G0W0 from r2SCAN run on La2GaN3 (C2/c) finished: computed fundamental band gap from G₀W₀ = 2.67 eV
DFT (r2SCAN) run on Co3Cu (R-3m) finished: modulus of elasticity in shear = 90 GPa, modulus of elasticity = 234 GPa
DFT (r2SCAN) run on Na4Al3HSi3O12 (P-43n) finished: mass per unit volume = 2.25 g/cc, energy above the convex hull of competing phases = -12 meV per atom, crystal binding energy relative to isolated atoms = 5.60 eV/atom
hybrid DFT (HSE06) run on ZrTiFeNiSb2 (I212121) finished: computed band-gap energy = 0.99 eV
DFT (r2SCAN) run on HfTiNbSnB5 (Cmcm) finished: mean atomic volume = 11.6 A^3/atom
r2SCANh run on Hf11SnN16 (P-4) finished: mean atomic volume = 10.9 A^3/atom
hybrid DFT (HSE06) run on HoAsO4 (I41/amd) (remark: 4f levels left out) finished: computed band-gap energy = 6.12 eV
r2SCAN+U run on La8Ni3CoO16 (C2/m) finished: modulus of elasticity in shear = 51 GPa, modulus of elasticity = 137 GPa
PBEsol, at the ground state's structure run on La3Lu2Al3O12 (Ia-3d) finished: estimated energy separation from the Ce³⁺ 5d state to the conduction band minimum = 0.23 eV
DFT (r2SCAN) run on monoclinic copper(II) niobate finished: max. atomic moment = 0.69 μ_B, μ_0M_s = 0.00 T, energy of the lowest non-ferromagnetic order relative to the ferromagnetic state = -3 meV per magnetic atom
DFT (r2SCAN) run on Na8Ta9N18 (C2/m) (remark: the magnetic order is undecided) finished: max. atomic moment = 0.14 μ_B, μ_0M_s = 0.02 T, Fermi-level spin polarization magnitude = 23 %
DFT (r2SCAN) run on CaYZn17(0001) surface (R3m) finished: surface formation energy = 1.07 J/m^2